Simulation summary

crystal & space group & case & functional & remark & calculated band gap [eV] \\
\hline
magnesium cyanamide (MgCN₂) & R3̄m & +2% biaxial strain in the (0001) plane, other dimensions held & GW (G0W0 from PBEsol) & - & 6.1 \\
AgCdI₃ & C2/m & - & HSE06 & - & 2.8 \\
Li₄OBr₂ & I4/mmm & +1.5% uniaxial strain along [110] & HSE06 & - & 6.0 \\
Ga₃NP₂ & Pmm2 & - & HSE06 & - & 0.3 \\
In₃Al₂P₄Sb & R3m & +1.5% biaxial strain in the (0001) plane & r²SCAN & doubtful: the gap is so narrow that the bands may be crossed or inverted & 0.1 \\
LuScIn₄S₈ & C2/m & -2% biaxial strain in the (010) plane & SG4 & - & 0.0 \\
Ti2TaWN4 & I4/mmm & - & PBEsol & - & 0.0 \\
SrCaMgAsP & Cmc2₁ & - & r²SCAN+D3(BJ)-ATM & - & 1.4 \\
LiMgPtBi & F4̄3m & - & HSE06 & - & 0.0 \\
Ba₂IrCu & R3m & - & optB88-vdW & - & 0.0 \\
Ca₄AsSeSCl & I4̄m2 & -1% uniaxial strain along [100] & B3LYP & - & 2.6 \\
Sn₃S₄Se₂ & C2/m & -3% uniaxial strain along [010] & LDA & - & 0.4 \\